Computed values

clean (111) surface of copper, reaction Ru(tmm)(CO)3 → Ru(tmm)(CO)2* + CO* (Ru(tmm)(CO)3 = tricarbonyl(trimethylenemethane)ruthenium) at a full inhibitor layer of 2,2,6,6-tetramethyl-3,5-heptanedione (enol) (bound by Hthd → C11H19O2* + ½ H2; 1.3 per nm²), less one molecule per cell,, 1.48 nm² cell, gas at 10 Pa by transition-state theory on rev-vdW-DF2//r²SCAN+rVV10 (remark: not checked against measurements; an unconfirmed saddle; the inhibitors move aside, over an unknown barrier; the product can fall back, so it assumes a further step that takes 1 s; with estimated vibrations) → log10 of the site-normalized net reaction rate in s⁻¹ at 150 °C, with competing channels neglected 0.6, log10 of the site-normalized net reaction rate in s⁻¹ at 250 °C, with competing channels neglected -2.0, log10 of the site-normalized net reaction rate in s⁻¹ at 350 °C, with competing channels neglected -3.8